{"compound": "otherwise H-terminated Si(110)", "system": "reaction SiH2Cl2(g) → SiH2Cl* + Cl* (dissociative adsorption) at two top atoms that surface each other across a trough (bare Si and bare Si), 1.25 nm² cell", "method": "RPBE//r²SCAN+rVV10", "remark": "not checked against measurements", "E_ads of the unreacted molecule (negative = bound) [eV]": 0.16, "E(product) − E(separated reactants) [eV]": -1.53}
{"compound": "amorphous SiO₂ surface with an OH density of 4.1 nm⁻²", "system": "reaction O-H* + Si(OMe)4 → O-Si(OMe)3* + MeOH (first ligand exchange), 1.45 nm² cell", "method": "RPBE//r²SCAN+rVV10", "remark": "not checked against measurements; one patch of a glass that a learned potential made", "E_ads of the unreacted molecule (negative = bound) [eV]": -0.13, "energy change on going from the separated reactants to the separated products [eV]": 0.05, "energy of reaction from isolated reactants to isolated products, at the best site identified [eV]": -0.18, "reaction energy to the adsorbed product state, referenced to the separated reactants, before desorption [eV]": 0.13, "desorption energy E_des (gaseous product) [eV]": -0.08}
{"compound": "clean silicon-terminated germanium (001) surface, 2×1", "system": "reaction AsH3(g) → AsH2* + H* (dissociative adsorption) at the two atoms of one dimer (bare Si and bare Si), 2.56 nm² cell", "method": "HSE06-D3(BJ)//r²SCAN+rVV10", "remark": "not checked against measurements", "E_ads of the unreacted molecule (negative = bound) [eV]": -1.14, "E(product) − E(separated reactants) [eV]": -2.59}